InGaZnO4 (amorphous, low density, 5.24 g/cm³), Ga atom (bonded to 3 O and 1 H; to 4 O without the defect; 1.84 Å from the defect) at an O vacancy holding one H (charge -1; as H on metal; the missing O was bonded to 2 Ga and 1 Zn; nearest metals Ga at 1.8 Å, Ga at 1.9 Å, Zn at 2.4 Å, Zn at 3.1 Å and Zn at 3.3 Å); r²SCAN (remark: not checked against measurements; a learned potential made the glass; metals trap two of the electrons, and in HSE06 such forms are almost never as stable as charge +1; without the cell's charged background, about 0.2 eV higher per unit of positive charge; with the core hole its sign may differ); initial-state Ga 1s core-level shift (CLS) from the mean Ga binding energy in the defect-free film: 0.86 eV; initial-state ΔBE(Ga 1s) vs. the same atom without the defect: 0.93 eV